DFT results

- As$_{2}$PbTe$_{4}$ (R$\bar{3}$m), on the lattice of GeAs2Te4: optB88-vdW (remark: without LO-TO splitting) highest zone-center phonon frequency 190 cm⁻¹
- CsI$_{6}$Nb (R$\bar{3}$m): r²SCAN+D3(BJ) (remark: without LO-TO splitting) highest zone-center phonon frequency 182 cm⁻¹
- WMoSi (Pmmn): PET-MAD-S 1.6 (machine-learned potential) (remark: without LO-TO splitting) highest zone-center phonon frequency 426 cm⁻¹
- CdIn$_{3}$Mg$_{2}$Sc$_{6}$ (C2/m), +2.4% biaxial strain in the (100) plane, other dimensions held: PET-MAD-S 1.6 (machine-learned potential) (remark: without LO-TO splitting) highest zone-center phonon frequency 272 cm⁻¹
- As$_{2}$GaIn$_{2}$P (P3m1): PET-OMat-S (machine-learned potential) (remark: without LO-TO splitting) highest zone-center phonon frequency 301 cm⁻¹
- HfZnZr (I4mm): r2SCAN meta-GGA (remark: without LO-TO splitting) highest zone-center phonon frequency 191 cm⁻¹
- tetragonal MgCu$_2$SiTe$_4$ (I$\bar{4}$2m): DFT (PBEsol) (remark: without LO-TO splitting) highest zone-center phonon frequency 353 cm⁻¹
- BrIOSr$_{2}$ (Ima2): r2SCAN meta-GGA (remark: without LO-TO splitting) highest zone-center phonon frequency 468 cm⁻¹
- GeHInSr (P3m1): DFT (PBEsol) (remark: without LO-TO splitting) highest zone-center phonon frequency 1036 cm⁻¹
- N$_{2}$TiZn (I$\bar{4}$2d): DFT (PBEsol) (remark: without LO-TO splitting) highest zone-center phonon frequency 758 cm⁻¹
- AgAu$_{6}$Li (Cmmm), +0.75% uniaxial strain along [010]: r2SCAN meta-GGA (remark: without LO-TO splitting) highest zone-center phonon frequency 270 cm⁻¹
- Mn$_{3}$Nb$_{2}$V (P4/mmm), on the lattice of TaNb2Mn3: r2SCAN meta-GGA (remark: without LO-TO splitting) highest zone-center phonon frequency 322 cm⁻¹
- In2IClBr4 (P1): PET-OMat-S+D3(BJ) (machine-learned potential) (remark: without LO-TO splitting) highest zone-center phonon frequency 232 cm⁻¹
- Ba$_{3}$S$_{9}$SrTa$_{2}$ (P$\bar{3}$m1): MACE-MPA-0 (machine-learned potential) (remark: without LO-TO splitting) highest zone-center phonon frequency 432 cm⁻¹
- CdHgSSe$_{3}$Zn$_{2}$ (Cm), +1.5% biaxial strain in the (001) plane, other dimensions held: PET-OMat-S (machine-learned potential) (remark: without LO-TO splitting) highest zone-center phonon frequency 242 cm⁻¹
- BrGa (C2/m): DFT-LDA (remark: without LO-TO splitting) highest zone-center phonon frequency 330 cm⁻¹
- TiPt5P (P4/mmm), +2.25% shear strain between [110] and [001]: MACE-MPA-0 (machine-learned potential) (remark: without LO-TO splitting) highest zone-center phonon frequency 320 cm⁻¹
- AgAuSr (P$\bar{6}$m2): DFT (PBEsol) (remark: without LO-TO splitting) highest zone-center phonon frequency 148 cm⁻¹
- N$_{3}$Sc$_{2}$Y (P2$_{1}$/m): DFT (PBEsol) (remark: without LO-TO splitting) highest zone-center phonon frequency 620 cm⁻¹
- VPdSb (F-43m), at 2.5 GPa: HSE06 hybrid DFT (remark: without LO-TO splitting) highest zone-center phonon frequency 183 cm⁻¹
- H$_{6}$InKRu (P312): HSE06 hybrid DFT (remark: without LO-TO splitting) highest zone-center phonon frequency 1950 cm⁻¹
- Ba2 F1 H1 I2 (P-4m2), -0.8% strain applied along the [110] axis: DFT (PBEsol) (remark: without LO-TO splitting) highest zone-center phonon frequency 762 cm⁻¹
- PtSTe$_{3}$Ti (Pm): r²SCAN+D3(BJ) (remark: without LO-TO splitting) highest zone-center phonon frequency 342 cm⁻¹
- Au$_{2}$Cd$_{2}$MgY (P$\bar{3}$m1): HSE12 (remark: without LO-TO splitting) highest zone-center phonon frequency 228 cm⁻¹